DFT results

CaTiPt2Al in I-4m2 was studied in MACE-MPA-0 (machine-learned potential), where its elastic constant C44 equals 29.98 GPa, its Poisson's ratio (Hill) equals 0.366, its longitudinal wave speed cL in a polycrystal equals 3.980 km s⁻¹, its transverse acoustic velocity vT in polycrystalline form equals 1.831 km s⁻¹ and its Debye temperature from elastic constants equals 228.6 K.
MgCdZnTe3 in Imm2, no. 44 was studied in r²SCAN, where its CBM effective mass equals 0.14 m₀.
Within GGA-PBEsol, Ba4ZnCd3Sn4 in Imm2 is found to have a bulk modulus B of 36 GPa.
K2Mg2SbP in P2_1/m, no. 11 ((2,2) superlattice) was studied in GGA-PBEsol, where its bulk modulus B equals 26 GPa.
Within HSE, ScAlN2 in R3m, no. 160 is found to have a computed VBM–CBM gap of 4.18 eV.
Within rev-vdW-DF2, Mg6Bi2N in Fm-3m, no. 225 is found to have a cell volume per atom of 20.6 Å3/atom.
Na2Li2SrP2 in R-3m, no. 166 was studied in MACE-MPA-0 (machine-learned potential), where its cell volume per atom equals 21.1 Å3/atom.
Pd4CuIn3 in P4/mmm was studied in PET-MAD-S 1.6 (machine-learned potential), where its shear modulus (VRH average) equals 25.58 GPa, its Hill-averaged Young's modulus equals 71.75 GPa, its elastic constant C11 equals 126.7 GPa, its elastic constant C12 equals 119.5 GPa, its elastic constant C13 equals 117.3 GPa and its elastic constant C33 equals 143.1 GPa.
Within evGW0@PBEsol, MgCd2SeTe2 in Cm, no. 8 (under an applied pressure of 8 GPa) is found to have a computed smallest direct gap of 2.377 eV.
Within optPBE-vdW, KLiS in P-6m2 is found to have a CBM effective mass of 0.35 m₀.
NbNi2Mg in P4/mmm was studied in LDA, where its E_form equals -0.15 eV atom⁻¹.
Within optB88-vdW, Sr4S3Se in P4/mmm, no. 123 (under an applied pressure of 0.5 GPa) is found to have a cell volume per atom of 28.3 Å3/atom.